MnTi2O6 (Pbcn), neutral O vacancy, O-rich
functional: r2SCAN
energy of formation: 3.0 eV

Hf12ZrN7 (R-3), neutral N vacancy, N-rich
functional: r2SCAN
energy of formation: 3.7 eV

Li2GaAlO4 (Imma), neutral O vacancy, O-rich
functional: r2SCAN
energy of formation: 5.9 eV

tetragonal Li$_2$Mg$_{30}$Zn$_8$O$_{39}$ (#115), neutral oxygen-site vacancy, μ_O at the O-rich limit
functional: r2SCAN
energy of formation: 5.4 eV

orthorhombic Si$_7$N$_8$ (#44), neutral silicon-site vacancy, μ_Si at the Si-rich limit
functional: r2SCAN
energy of formation: 2.7 eV

cubic Ag$_3$VSe$_4$ (#215), neutral silver-site vacancy, μ_Ag at the Ag-rich limit
functional: r2SCAN+rVV10
energy of formation: 0.4 eV

pyrochlore La2Hf2O7 (Fd-3m), neutral O vacancy, O-rich
functional: r2SCAN
energy of formation: 6.9 eV

Ag2CrO4 (Pnma), neutral O vacancy, O-rich
functional: r2SCAN
energy of formation: 2.8 eV

Magnéli phase Ti$_6$O$_{11}$ (#2), neutral oxygen-site vacancy, μ_O at the O-rich limit
functional: r2SCAN+U
energy of formation: 5.6 eV

tetragonal NaZr$_2$N$_3$ (#139), neutral nitrogen-site vacancy, μ_N at the N-rich limit
functional: r2SCAN
energy of formation: 3.5 eV

Pb2Sc4HfO12 (P1), neutral O vacancy, O-rich
functional: r2SCAN
energy of formation: 2.2 eV

orthorhombic HgTa$_2$O$_6$ (#60), neutral oxygen-site vacancy, μ_O at the O-rich limit
functional: r2SCAN
energy of formation: 3.2 eV

orthorhombic Cs$_2$AgTaTe$_4$ (#70), neutral silver-site vacancy, μ_Ag at the Ag-rich limit
functional: r2SCAN
energy of formation: 1.4 eV

trigonal TiB$_4$O$_2$N$_4$ (#143), neutral nitrogen-site vacancy, μ_N at the N-rich limit
functional: r2SCAN
energy of formation: 6.8 eV

Sm$_2$Ge$_2$O$_7$ pyrochlore, neutral oxygen-site vacancy, μ_O at the O-rich limit
functional: r2SCAN
energy of formation: 5.4 eV

rhombohedral Be$_4$HfN$_4$ (#160), neutral nitrogen-site vacancy, μ_N at the N-rich limit
functional: r2SCAN
energy of formation: 4.1 eV